DFT results

r²SCAN gives hexagonal GeLa (P63/mmc) (NiAs-type starting geometry) an enthalpy of formation of -0.59 eV/atom.
rVV10 gives rhombohedral BSbSe (R-3m) an enthalpy of formation of 0.54 eV/atom.
WC predicts that tetragonal Pb4S3Se2Sn (I4/mmm) (remark: doubtful: it includes the strain energy of another functional's geometry) has an enthalpy of formation of -0.59 eV/atom.
GGA-PBE predicts that orthorhombic IrMn3Si (P212121) has an enthalpy of formation of -0.29 eV/atom.